DFT results

According to HSE06-D3(BJ)//r²SCAN+rVV10, the reaction O-Nb(OEt)4* + H2O → O-Nb(OH)(OEt)3* + EtOH (co-reactant's ligand exchange; following O-H* + Nb(OEt)5 → O-Nb(OEt)4* + EtOH; the grafted Nb is bonded to one O and one OH of the surface) on α-cristobalite SiO₂(101) surface with 4.9 single silanol groups/nm² (1.63 nm² cell) (remark: r2SCAN+rVV10 missed its lab check on barriers; the path ends above the lowest product, and the step's own rise may be far lower) has an overall activation energy (maximum energy increase from any state to any later state, including desorption) of 1.29 eV.